Simulation summary

formula & system & method & remark & result \\
\hline
amorphous In-Ga oxide (In:Ga = 1:1) & O atom (bonded to 1 In and 2 Ga; 2.72 Å from the defect) at an O vacancy holding one H (charge -1; as H on metal; the missing O was bonded to 3 In; nearest metals In at 1.7 Å, In at 1.9 Å, In at 2.4 Å, Ga at 3.4 Å and In at 3.4 Å) & HSE06 on r²SCAN geometries & such values missed their lab check; a learned potential made the glass; metals trap two of the electrons, and in HSE06 such forms are almost never as stable as charge +1 & ¹⁷O QCC (C_Q) 5.11 MHz \\
amorphous oxide with a metal composition of In:Ga:Zn = 1:3:2 & O atom (bonded to 2 Ga and 1 Zn at 1.81 to 2.07 Å), pristine structure from quench run 2 & LAK on r²SCAN geometries & such values missed their lab check; a learned potential made the glass & ¹⁷O QCC (C_Q) 4.33 MHz \\
low-density amorphous InGaZnO4 (5.24 g/cm³) & O atom (neighbours Ga at 1.87 Å (which has 4 O), Zn at 2.04 Å (4 O), In at 2.25 Å (6 O), In at 2.25 Å (5 O); 3.89 Å from the defect) at an O vacancy holding one H (charge -1; as H on metal; the missing O was bonded to 2 In and 2 Zn; nearest metals Zn at 2.1 Å, In at 2.2 Å, In at 2.3 Å, Zn at 2.3 Å and Ga at 3.4 Å) & LAK on r²SCAN geometries & such values missed their lab check; a learned potential made the glass; it may ionize in a larger cell; metals trap two of the electrons, and in HSE06 such forms are almost never as stable as charge +1 & ¹⁷O QCC (C_Q) -1.43 MHz; η (EFG) 0.52 \\
amorphous In-Ga-Zn oxide (In:Ga:Zn = 5:1:6) & O atom (bonded to 2 In and 2 Zn; 2.42 Å from the defect) at interstitial H (charge -1; as a hydroxyl; nearest metals Zn at 2.3 Å, Zn at 2.4 Å, Zn at 2.8 Å, Zn at 2.8 Å and In at 2.8 Å) & HSE06 on r²SCAN geometries & such values missed their lab check; a learned potential made the glass; it may ionize in a larger cell; metals trap two of the electrons, and in HSE06 such forms are almost never as stable as charge +1; includes a lasting rearrangement of the glass & ¹⁷O QCC (C_Q) -2.01 MHz \\